Calculated properties

CdI2-type CoBr2, sheet, 2 monolayers; r²SCAN+rVV10; maximum site-projected spin moment: 2.606 Bohr magnetons
MnCoB2(010) surface (Pmc21), slab thickness = 11.9 Å; HSE06; maximum site-projected spin moment: 3.893 Bohr magnetons